Computed values

HSE06 gives FrCsPb2F6 [Fm-3m] (-0.8% biaxial strain in the (111) plane) a theoretical band gap of 3.88 eV.
PBEsol predicts that tantalum monohydride [Cccm, No. 66] (remark: without LO-TO splitting) has a highest Γ-point phonon frequency of 1539 cm-1.
vdW-DF3-opt1 predicts that ordered Sn0.5Ge0.5 [P-3m1, No. 164] (at 1 GPa) has a theoretical band gap of 0.00 eV.
r2SCAN predicts that TaZrSi [I4/mmm, No. 139] (+3% shear strain between [001] and [100]) (remark: without LO-TO splitting) has a highest Γ-point phonon frequency of 353 cm-1.
SevenNet-0 (machine-learned potential) gives KLi2Bi [Pmmn] a formation energy per atom of -0.49 eV per atom.
AFQMC predicts that Mg3BN3 [P4/mmm] has an E_coh of 4.569 eV per atom.
PBEsol gives AlCuAu [P3m1, No. 156] a formation energy per atom of -0.19 eV per atom.
DD-RSH-CAM gives NaAgF2 [P21/m] (+2% uniaxial strain along [100], other dimensions held) a theoretical minimum vertical band gap of 6.192 eV.
AM05 predicts that CaVZnF6 [P312] (+3.6% biaxial strain in the (0001) plane) (remark: without LO-TO splitting) has a highest Γ-point phonon frequency of 421 cm-1.
r2SCAN predicts that Al3N2Sb [I-4m2, No. 119] has a lowest optical phonon frequency at Γ (imaginary shown as negative) of -97.91 cm-1.
PET-OMat-S (machine-learned potential) predicts that W2InScO8 [P-3m1, No. 164] (remark: without LO-TO splitting) has a highest Γ-point phonon frequency of 955 cm-1.
GAM predicts that CuCdGaTe3 [Cm] has a formation energy per atom of -0.26 eV per atom.
PET-OMAD-S (machine-learned potential) predicts that ordered PbGe0.5Si3.5 [Imm2, No. 44] has an incompressibility of 66 GPa.
PBEsol predicts that W5Sc [Cmmm, No. 65] (remark: without LO-TO splitting) has a highest Γ-point phonon frequency of 299 cm-1.
PBEsol gives SnAg2 [Cmcm, No. 63] (remark: doubtful: it relaxed to a cell whose proportions differ from the given one's by over 8%) a N(E) within ~0.2 eV of EF of 0.300 states/eV per atom, an orientationally averaged unscreened plasma frequency of 6.128 eV and a direction-averaged resistivity scaling figure of merit (ρ0λ) of 12.84 10⁻¹⁶ Ω m².
PBEsol predicts that ScTiNi4 [F-43m] has a formation energy per atom of -0.44 eV per atom.
HSEsol predicts that Al5GaNAs5 [P3m1, No. 156] has a theoretical minimum vertical band gap of 0.564 eV and a reciprocal of the direction-averaged inverse hole effective mass of 0.258 mₑ.
PBEsol predicts that Y2CaSbN [P4/mmm, No. 123] has a formation energy per atom of -1.14 eV per atom.
PET-MAD-S 1.6 (machine-learned potential) gives LiKAl2S4 [I-4] a Voigt–Reuss–Hill shear modulus of 16.53 GPa, a Hill-averaged Young's modulus of 42.98 GPa, an elastic tensor component C11 of 78.47 GPa, an elastic tensor component C12 of 25.72 GPa, an elastic tensor component C13 of 28.06 GPa and an elastic tensor component C33 of 33.33 GPa.
HSE06 predicts that SnB2O3F2 [P31m] has an average electron effective mass of 1.07 mₑ.
HSE06 gives dinickel boride [C2/m, No. 12] a theoretical band gap of 0.00 eV. Experimentally, Ni2B (I4/mcm) has a band gap of 0 eV (metallic, no gap).
WC gives SnCdSiO5 [C2/c, No. 15] (-2.4% uniaxial strain along [001], other dimensions held) a theoretical band gap of 2.43 eV.
PBEsol predicts that La2AsTe [P4/mmm, No. 123] has a Debye temperature ΘD from the average sound velocity of 248.4 K.
HSE06 predicts that Lu2PdAg [P4/mmm] (+1.5% uniaxial strain along [110], other dimensions held) has a lowest optical phonon frequency at Γ (imaginary shown as negative) of 60.47 cm-1.